First-principles data

aqueous species GeOCl(OH)²⁻, three-coordinate pyramidal, singlet | B3LYP-D4/C-PCM with no outer waters | largest harmonic vibrational wave number ν̃ 3776 cm^-1
aqueous species Mn(C10H12N2O8)(H2O)²⁻, pentagonal bipyramidal, sextet, ligand bound by 2 amine N and 4 carboxyl O; ligand, in any protonation state: ethylenediaminetetraacetate | B3LYP-D4/C-PCM with no outer waters | largest harmonic vibrational wave number ν̃ 3832 cm^-1
[Ru(C6H5O7)(H2O)3]⁻(aq), octahedral, singlet, ligand bound by 1 alcohol OH and 2 carboxyl O, protonated at coordinated alcohol O; ligand, in any protonation state: citrate | B3LYP-D4/C-PCM with no outer waters | largest harmonic vibrational wave number ν̃ 3810 cm^-1
aqueous [Ba(C2H3O2)(H2O)8]⁺ ion, tricapped trigonal prismatic, singlet, ligand bound by 1 carboxyl O; ligand, in any protonation state: acetate | B3LYP-D4/C-PCM with no outer waters | largest harmonic vibrational wave number ν̃ 3851 cm^-1